Calculated properties

## the aqueous cleavage of the Si-O bond of C6H18O3Si3 (SMILES C[Si]1(C)O[Si](C)(C)[O:2][Si:1](C)(C)O1, between its mapped atoms) by OH⁻, 3 further explicit waters, etchant at 1 mol/L, associative path
PBE0-D3(BJ)/SMD//B3LYP-D4 results
remark: this method missed its lab check; the change with temperature is unreliable
lg(k/s⁻¹) per bond from Eyring theory at 80 °C and c(etchant) = 1 mol/L: 0.3

## HF-induced Si–Si bond scission in the silicon model cluster Si(SiH3)F2–SiH3 in the aqueous phase, 1 further explicit water, etchant at 1 mol/L, direct path with no adduct
PBE0-D3(BJ)/SMD//B3LYP-D4 results
remark: this method missed its lab check; the change with temperature is unreliable
lg(k/s⁻¹) per bond from Eyring theory at 80 °C and c(etchant) = 1 mol/L: -5.8

## aqueous cleavage of the Sb-O bond of Sb(OH)2-OSb(OH)2 (a cluster model of the native oxide of a III-V compound of Sb) by H2O2 (keeping its O-O bond), 1 M etchant, 3 more waters treated explicitly, associative channel
ωB97M-V/C-PCM//B3LYP-D4 results
remark: this method missed its lab check; the change with temperature is unreliable
lg(k/s⁻¹) per bond from Eyring theory at 80 °C and c(etchant) = 1 mol/L: 0.2

## hydrolysis of the Si–N bond in the silicon nitride cluster model Si(NH2)2(OH)-NHSiH3 by water in aqueous solution, model with 3 extra explicit waters, reacting associatively in pure water
r²SCAN-D4/SMD//B3LYP-D4 results
remark: this method missed its lab check; the change with temperature is unreliable; ωB97M-V's Si-N barriers are far below those from measured etch rates
log₁₀(k_TST/s⁻¹) per bond (pure H₂O, 80 °C): 3.8
log₁₀(k_TST/s⁻¹) per bond (pure H₂O, 160 °C): 4.1

## Si–O bond cleavage in Si(OSiH3)2F-OSiH3 (SiO2 cluster model) by HF with H3PO4 in aqueous solution, extra explicit H2O: 3, etchant: 1 mol/L, preassociated, mechanism: associative
PBE0-D3(BJ)/SMD//B3LYP-D4 results
remark: this method missed its lab check; the change with temperature is unreliable
log10 k (Eyring, per bond, k in s⁻¹, 80 °C, 1 M preassociated etchant): 1.5
log10 k (Eyring, per bond, k in s⁻¹, 160 °C, 1 M preassociated etchant): 1.5

## the aqueous cleavage of the Si-O bond of SiF3-OB(OH)3⁻ (a cluster model of borosilicate glass) by HF with H3O⁺, 3 further explicit waters, etchant at 1 mol/L, its parts already together, associative path
r²SCAN-D4/SMD//B3LYP-D4 results
remark: this method missed its lab check; the change with temperature is unreliable
log10 k (Eyring, per bond, k in s⁻¹, 80 °C, 1 M preassociated etchant): 8.5

## reaction of HF(aq) with the silicon nitride model cage Si4(NH)6 that breaks the Si–N bond of SiF-NH at one corner (remaining corners terminated with H), 1 M etchant, 3 more waters treated explicitly, associative channel
PBE0-D3(BJ)/SMD//B3LYP-D4 results
remark: this method missed its lab check; the change with temperature is unreliable; ωB97M-V's Si-N barriers are far below those from measured etch rates
lg(k/s⁻¹) per bond from Eyring theory at 80 °C and c(etchant) = 1 mol/L: 6.1

## aqueous cleavage of the Ga-O bond of Ga(OH)2(H2O)-OZn(OH)(H2O)2 (a cluster model of an oxide of In, Ga, Zn or Sn, such as IGZO or ITO) by acid hydrolysis with H3O⁺, 3 additional explicit water molecules, 1 M etchant, hydrolysis
PBE0-D3(BJ)/SMD//B3LYP-D4 results
remark: this method missed its lab check; the change with temperature is unreliable; the metal has fewer neighbors than in many solids, so may react far more easily than its film; the metal may hold too few waters; ωB97M-V's barriers on metals are below measured ones; forms with a further bridge, which can be much lower, were left out
lg(k/s⁻¹) per bond from Eyring theory at 80 °C and c(etchant) = 1 mol/L: 3.6
lg(k/s⁻¹) per bond from Eyring theory at 160 °C and c(etchant) = 1 mol/L: 5.1

## aqueous cleavage of the Ge-O bond of GeH2(SiH3)-OH (a cluster model of SiGe) by OH⁻, 1 M etchant, 3 more waters treated explicitly, associative channel
ωB97M-V/C-PCM//B3LYP-D4 results
remark: this method missed its lab check; the change with temperature is unreliable
lg(k/s⁻¹) per bond from Eyring theory at 80 °C and c(etchant) = 1 mol/L: 6.1

## aqueous reaction Si(OH)3-NH2 + HF + H3PO4 (Si–N cleavage, silicon nitride cluster model), extra explicit H2O: 3, etchant: 1 mol/L, preassociated, mechanism: associative
LC-ωPBE-D3(BJ)/SMD//B3LYP-D4 results
remark: this method missed its lab check; the change with temperature is unreliable; ωB97M-V's Si-N barriers are far below those from measured etch rates
log10 k (Eyring, per bond, k in s⁻¹, 80 °C, 1 M preassociated etchant): 8.3
log10 k (Eyring, per bond, k in s⁻¹, 160 °C, 1 M preassociated etchant): 9.1

## the aqueous cleavage of the Si-Cl bond of Si(OSiH3)3-Cl (a cluster model of SiO2 with leftover Cl) by HF, 3 further explicit waters, etchant at 1 mol/L, direct path with no adduct
LC-ωPBE-D3(BJ)/SMD//B3LYP-D4 results
remark: this method missed its lab check; the change with temperature is unreliable
lg(k/s⁻¹) per bond from Eyring theory at 80 °C and c(etchant) = 1 mol/L: 3.0

## aqueous-phase reaction of H2O with SiH(OH)2-SiH3 (Si cluster model) that breaks the Si-Si bond, 3 additional explicit water molecules, pure water, direct pathway without an adduct
ωB97M-V/C-PCM//B3LYP-D4 results
remark: this method missed its lab check; the change with temperature is unreliable
log₁₀(k_TST/s⁻¹) per bond (pure H₂O, 80 °C): -3.5
log₁₀(k_TST/s⁻¹) per bond (pure H₂O, 160 °C): -2.1

## the aqueous cleavage of the Si-Cl bond of Si(OSiH3)2(OH)-Cl (a cluster model of SiO2 with leftover Cl) by HF, 3 further explicit waters, etchant at 1 mol/L, associative path
PBE0-D3(BJ)/SMD//B3LYP-D4 results
remark: this method missed its lab check; the change with temperature is unreliable
lg(k/s⁻¹) per bond from Eyring theory at 80 °C and c(etchant) = 1 mol/L: 4.0

## Si-Ge bond oxidation in SiGe (modeled as a Si(GeH3)(OH)2-GeH3 cluster) by peracetic acid (PAA) in aqueous solution, extra explicit H2O: 3, etchant: 1 mol/L, reaction type: multistep oxidation
ωB97M-V/C-PCM//B3LYP-D4 results
remark: this method missed its lab check; the change with temperature is unreliable; ωB97M-V's barriers for Ge and SiGe are far above those from measured etch rates
lg(k/s⁻¹) per bond from Eyring theory at 80 °C and c(etchant) = 1 mol/L: -1.5

## Si-O bond-breaking step in wet etching of low-k SiCOH (modeled by the Si(CH3)3-OH cluster) by HF in water, direct reaction in 1 M etchant without forming an adduct, 3 extra explicit solvent waters
DLPNO-CCSD(T)/CBS//B3LYP-D4 plus ωB97M-V/SMD solvation results
remark: this method missed its lab check; the change with temperature is unreliable
lg(k/s⁻¹) per bond from Eyring theory at 80 °C and c(etchant) = 1 mol/L: -4.2

## HCl-mediated Ge–O bond scission in the GeO2 model cluster GeCl(OH)2-OGeH3 in water, extra explicit H2O: 3, etchant: 1 mol/L, preassociated, mechanism: associative
ωB97M-V/C-PCM//B3LYP-D4 results
remark: this method missed its lab check; the change with temperature is unreliable
log10 k (Eyring, per bond, k in s⁻¹, 80 °C, 1 M preassociated etchant): 7.0